## hexagonal Ti$_{2}$P in P$\bar{6}$2m, (11$\bar{2}$1) surface plane
RPBE results
ΔE_H (RPBE): -1.18 eV
ΔE$_{ads}$(OH) at the RPBE level: -2.16 eV
energy of adsorption of H minus that of OH using the Hammer–Hansen–Nørskov revised PBE (RPBE) functional: 0.99 eV